bare W(110), reaction HfCp(NMe2)3 → C11H22HfN3* + H* (by C-H scission; HfCp(NMe2)3 = (cyclopentadienyl)tris(dimethylamido)hafnium) at a full inhibitor layer of butyltrihydroxysilane (bound by Si(nBu)(OH)3 → SiC4H11O3* + ½ H2; 5.4 per nm²), less one molecule per cell,, 1.48 nm² cell, gas at 10 Pa / transition-state theory on r2SCAN+rVV10 (remark: not checked against measurements; from a constrained structure, not a true saddle; the final products' energy is unknown; the reference layer relaxed to a lower form; with estimated vibrations) / lg(r_net / s⁻¹) per site, competing pathways excluded, T = 150 °C: -66.9 / lg(r_net / s⁻¹) per site, competing pathways excluded, T = 250 °C: -55.5 / lg(r_net / s⁻¹) per site, competing pathways excluded, T = 350 °C: -47.7
pristine Ru(0001), reaction Ru(tmm)(CO)3 → Ru(tmm)(CO)2* + CO* (Ru(tmm)(CO)3 = tricarbonyl(trimethylenemethane)ruthenium) at a full inhibitor layer of dichlorodimethylsilane (bound by SiMe2Cl2 → SiC2H5Cl2* + ½ H2; 2.5 per nm²), less one molecule per cell,, cell footprint 1.57 nm², gas pressure set to 10 Pa / transition-state theory on optB88-vdW//r2SCAN+rVV10 (remark: not checked against measurements; the inhibitors move aside, over an unknown barrier; with estimated vibrations) / lg(r_net / s⁻¹) per site, competing pathways excluded, T = 150 °C: 4.2 / lg(r_net / s⁻¹) per site, competing pathways excluded, T = 250 °C: 4.2 / lg(r_net / s⁻¹) per site, competing pathways excluded, T = 350 °C: 4.1
bare TiN(100) slab, reaction Ru(chd)(CO)3 → Ru(chd)(CO)2* + CO* (Ru(chd)(CO)3 = tricarbonyl(1,3-cyclohexadiene)ruthenium) at a full inhibitor layer of trimethoxy(propyl)silane (bound by Si(nPr)(OMe)3 → SiC5H13O2* + CH3O*; 1.7 per nm²), less one molecule per cell,, 1.78 nm² supercell / r2SCAN+rVV10 (remark: not checked against measurements) / transition-state energy referenced to the reactants at infinite separation: -0.36 eV / activation barrier from the adsorbed state: 0.70 eV / transition-state energy difference between the inhibited and uninhibited surfaces (inhibited − uninhibited, each at its best site): 0.56 eV / ΔE_rxn (separated reactants → adsorbed products): -0.81 eV
amorphous Al₂O₃ with 7.2 OH/nm², H2 adsorbed on a full inhibitor layer of butyltrihydroxysilane (bound by Si(nBu)(OH)3 + OH* → SiC4H11O3* + H2O; 3.6 per nm²), 1.11 nm² supercell / transition-state theory on optB88-vdW//r2SCAN+rVV10 (remark: r2SCAN+rVV10 missed its lab check on layers' densities and losses; one patch of a glass that a learned potential made; the slab has a lower form) / lg(k_des/s⁻¹), molecular desorption, T = 150 °C: 12.7 / lg(k_des/s⁻¹), molecular desorption, T = 250 °C: 12.6 / lg(k_des/s⁻¹), molecular desorption, T = 350 °C: 12.5 / lg(k_des/s⁻¹), molecular desorption, T = 450 °C: 12.4
amorphous HfO2 with 6.7 OH per nm², reaction GaCl3 → GaCl2* + Cl* at a full inhibitor layer of (dimethylamino)trimethylsilane (bound by SiMe3(NMe2) + H* → SiC3H9* + C2H7N; 2.5 per nm²), less one molecule per cell,, 1.19 nm² cell / r2SCAN+rVV10 (remark: not checked against measurements; from a constrained structure, not a true saddle; one patch of a glass that a learned potential made) / transition-state energy referenced to the reactants at infinite separation: -1.95 eV / transition-state energy difference between the inhibited and uninhibited surfaces (inhibited − uninhibited, each at its best site): -0.20 eV
amorphous SiO₂ with 4.1 OH/nm², reaction O-H* + MoCl5 → O-MoCl4* + HCl at a full inhibitor layer of phenol (bound by phenol + OH* → C6H5O* + H2O; 4.1 per nm²), less one molecule per cell,, cell footprint 1.45 nm², gas pressure set to 10 Pa / transition-state theory on r2SCAN+rVV10 (remark: not checked against measurements; one patch of a glass that a learned potential made; the slab has a lower form; with estimated vibrations) / log10 of the first-order pre-exponential factor for reaction of the adsorbed species in s⁻¹ at 400 °C: 12.2 / log10[k(400 °C)/s⁻¹] for the adsorbed precursor state reacting: -4.5
pristine Cu(111), (2,4-dimethylpentadienyl)(ethylcyclopentadienyl)ruthenium adsorbed on a full inhibitor layer of acetylacetone (enol) (bound by Hacac → C5H7O2* + ½ H2; 2.7 per nm²), less one molecule per cell,, 1.48 nm² supercell / rev-vdW-DF2//r2SCAN+rVV10 (remark: not checked against measurements) / E_ads of the molecule (negative = bound): -0.93 eV
Si₀.₅Ge₀.₅(100) with Si–Ge dimers each carrying OH on the Si and H on the Ge, the OH alternating sides along the row, reaction MoO2Cl2 → MoOCl2(H)* + O* (in which the surface's Si-Ge bond parts, with what it took from the surface in brackets, with further changes of bonds), 1.22 nm² supercell / HSE06-D3(BJ)//r2SCAN+rVV10 with a ωB97M-V cluster correction (remark: not checked against measurements; one random arrangement of the alloy; other bonds change too) / ΔE_rxn (separated reactants → adsorbed products): -2.18 eV
bare c-TaN(100) (distorted), full inhibitor layer of 3-hexyne (bound by hexyne → C6H9* + ½ H2), surface cell area 1.54 nm², 3.2 molecules nm⁻² / r2SCAN+rVV10 (remark: this method missed its lab check on layers' densities and losses; its electronic state is in doubt) / mean ΔE_rxn per molecule: -2.18 eV
β-Si3N4(0001) with 6.0 OH and 6.0 NH per nm², carrying the product of O-H* + Mo(C6H6)2 → O-Mo(C6H6)(C6H6·H)*, reaction Mo(C6H6)(C6H6·H)* + H2 → Mo(C6H6·H)(H2)* + C6H6 (with the co-reactant's H-H bond parted), cell footprint 1.50 nm², gas pressure set to 10 Pa / transition-state theory on HSE06-D3(BJ)//r2SCAN+rVV10 (remark: not checked against measurements; the slab has a lower form) / Ea for desorption of the gaseous product (Arrhenius, 250 °C): 0.31 eV / log10[k_des(product) (s⁻¹)] at 250 °C: 11.8
disordered RuO₂ layer on Ru(0001), with 3.8 OH per nm² (a model of ruthenium's native oxide), bis(ethylcyclopentadienyl)ruthenium adsorbed on a full inhibitor layer of acetic acid (bound by AcOH + OH* → C2H3O2* + H2O; 3.8 per nm²), cell footprint 1.57 nm², gas pressure set to 10 Pa / transition-state theory on r2SCAN+rVV10 (remark: not checked against measurements; one patch of a glass that a learned potential made; with estimated vibrations) / log10(equilibrium coverage) of the molecularly adsorbed species at 250 °C, as a fraction of sites and with reactions neglected: -3.7
pristine Mo(110), reaction C9H13O3Si* + H2 → SiPh(OMe)3 + H* at a full inhibitor layer of trimethoxy(phenyl)silane (bound by SiPh(OMe)3 → SiC9H13O3* + ½ H2; 1.3 per nm²), cell footprint 1.54 nm², gas pressure set to 10 Pa / transition-state theory on rev-vdW-DF2//r2SCAN+rVV10 (remark: r2SCAN+rVV10 missed its lab check on layers' densities and losses) / Ea for desorption of the gaseous product (Arrhenius, 250 °C): 3.73 eV / log10[k_des(product) (s⁻¹)] at 250 °C: -13.6